With HSE06, we obtain for a H substitutional on As (H_As) in zinc-blende GaAs (q = +2, H displaced from the lattice site after relaxation) a distance r(H–Ga) to the nearest Ga (counting atoms neighbouring H or its initial position) of 1.61 angstrom and a d(H–Ga) for the 2nd–4th closest Ga neighboring H or its starting site of 3.24 angstrom.